Calculated properties

The S_C defect in Al4CO4 (Cmc21) (on 1 of 4 sublattice sites) was studied in PBEsol, where its substitution energy equals 2.57 eV.
Within optB86b-vdW, P substituting for N (next to 1 Al and 3 Ga) in InGa5Al2N8 (P-4m2) (1 in 16) (remark: doubtful: it includes the strain energy of another functional's geometry) is found to have a substitution energy of 2.13 eV.
Br substituting for Te in TaMo3Se7Te (P3m1) (1 in 4) was studied in r2SCAN (remark: doubtful: it includes the strain energy of another functional's geometry), where its substitution energy equals 0.06 eV.
Within SevenNet-l3i5 (machine-learned potential), Mg substituting for In in PdNiIn4 (Fmmm) (1 in 16) is found to have a substitution energy of -0.39 eV.
Within r2SCAN+rVV10, the Cl_Se defect (site 2 of 5) in ZnCd7Se5Te3 (Pm) (on 1 of 10 sublattice sites) (remark: doubtful: it includes the strain energy of another functional's geometry) is found to have a substitution energy of 0.60 eV.
The Hf_Zr defect (8-fold site) in Pb3Zr5 (P63/mcm) (on 1 of 20 sublattice sites) was studied in PBEsol, where its substitution energy equals 0.34 eV.
Within PBEsol, Re substituting for Ti in TiCu2Al (Fm-3m) (1 in 8) is found to have a substitution energy of 2.71 eV.
Within LDA, the Te_Br defect in CsGeBiBr6 (P312) (on 1 of 18 sublattice sites) (remark: doubtful: it includes the strain energy of another functional's geometry) is found to have a substitution energy of 2.37 eV.
The Zn_Ge defect (9-fold site) in Y5Ge3 (Fmmm) (on 1 of 12 sublattice sites) was studied in r2SCAN+rVV10, where its substitution energy equals 1.49 eV.
The Ge_Si defect in wurtzite-derived BeSiN2 (on 1 of 8 sublattice sites) was studied in PBEsol, where its substitution energy equals 2.50 eV.
Within PET-OMat-S (machine-learned potential), Zn substituting for Fe in epsilon-FeSi (P213) (1 in 16) is found to have a substitution energy of 1.53 eV.
The Zn_Pd defect in MnP-type PdSi (Pnma) (on 1 of 16 sublattice sites) was studied in PBEsol, where its substitution energy equals 2.09 eV.
Within r2SCAN+rVV10, the Co_Cu defect in Cu2AuLa2 (P4/mbm) (on 1 of 12 sublattice sites) (remark: doubtful: it includes the strain energy of another functional's geometry) is found to have a substitution energy of 0.30 eV.
Within r2SCAN-L, the Pt_Au defect (6-fold site) in In2ZnAu7Sb2 (Fmmm) (on 1 of 14 sublattice sites) (remark: doubtful: it includes the strain energy of another functional's geometry) is found to have a substitution energy of -0.73 eV.
Within PBEsol, the Sc_Mg defect in monoclinic WMgO4 (on 1 of 4 sublattice sites) is found to have a substitution energy of -0.99 eV.
Within PET-MAD-S 1.6 (machine-learned potential), Si substituting for Ga (site 3 of 4) in Ga7AlSb8 (Amm2) (1 in 14) is found to have a substitution energy of 1.01 eV.
Within SG4, Sr substituting for Ba in BaZn2GeSi (I4mm) (1 in 5) is found to have a substitution energy of 0.16 eV.
The W_Hf defect in Mo3NbHf2 (R-3m) (on 1 of 8 sublattice sites) was studied in SevenNet-l3i5 (machine-learned potential), where its substitution energy equals 0.95 eV.
Within MACE-MPA-0 (machine-learned potential), the Pt_Ni defect in Ni3Mg2B (R-3m) (on 1 of 12 sublattice sites) is found to have a substitution energy of -0.89 eV.
Within vdW-DF2, the Bi_Ge defect in Pd2Ge (I4/mmm) (on 1 of 8 sublattice sites) (remark: doubtful: it includes the strain energy of another functional's geometry) is found to have a substitution energy of 0.98 eV.
Within HSE06, Au substituting for Ag in SrAgSi (I-4m2) (1 in 10) is found to have a substitution energy of -0.88 eV.
Within SevenNet-0 (machine-learned potential), the Au_Zn defect (site 2 of 2) in Zn2Rh4MgGe (P4/mmm) (on 1 of 8 sublattice sites) is found to have a substitution energy of 1.12 eV.
Within LDA, the Ga_In defect (site 5 of 6) in In6PAs2Sb3 (P1) (on 1 of 12 sublattice sites) is found to have a substitution energy of -0.18 eV.
Within HSE06, the As_N defect in AlGaNSb (Cc) (on 1 of 8 sublattice sites) is found to have a substitution energy of 0.34 eV.
Cd substituting for Al in GaAlS2Se (Cm) (1 in 6) was studied in r2SCAN+rVV10 (remark: doubtful: it includes the strain energy of another functional's geometry), where its substitution energy equals 2.17 eV.
The N_O defect (site 2 of 2) in Cs4O5At (I4) (on 1 of 15 sublattice sites) was studied in r2SCAN, where its substitution energy equals 4.44 eV.
Sn substituting for In (site 2 of 2) in YSc3In2N6 (Pm) (1 in 4) was studied in PET-MAD-S 1.6 (machine-learned potential), where its substitution energy equals 0.30 eV.
Within PBEsol, the Pb_In defect (next to 8 In and 4 Y) in In6ScY (P4/mmm) (on 1 of 24 sublattice sites) is found to have a substitution energy of 0.24 eV.
The Cl_O defect (site 3 of 3) in Ti2LaKO6 (P4/mmm) (on 1 of 24 sublattice sites) was studied in WC (remark: doubtful: it includes the strain energy of another functional's geometry), where its substitution energy equals 3.15 eV.
The S_Te defect (next to 2 Cd and 2 Mg) in ordered Mg0.25Cd0.75Te (Amm2) (on 1 of 16 sublattice sites) was studied in GAM (remark: doubtful: it includes the strain energy of another functional's geometry), where its substitution energy equals -0.43 eV.
Within r2SCAN+D3(BJ)-ATM, In substituting for Cd (site 4 of 4) in Cd4ZnS4Se (Imm2) (1 in 12) is found to have a substitution energy of 1.10 eV.
Within WC, Ge substituting for Si in La3FeAl3Si2 (P31m) (1 in 6) (remark: doubtful: it includes the strain energy of another functional's geometry) is found to have a substitution energy of -0.29 eV.